Calculated properties

At the r2SCAN+rVV10 level, Ag₂ZnGeTe₄ (space group I4̄) shows a shear modulus of 16.5 GPa, a Young modulus of 44.5 GPa, a Poisson's ratio of 0.35, a density of 5.98 g/cm^3, an incompressibility K of 48.8 GPa and an AU of 0.90.

According to r²SCAN, AlTa₄S₈ (space group F4̄3m) has a number of electrons in occupied 3p states per Al atom of 1.6, a number of electrons in occupied 5d states per Ta atom of 3.9, a number of electrons in occupied 3p states per S atom of 4.5 and an EF-referenced center of mass of the occupied S 3p partial DOS of -4.54 eV.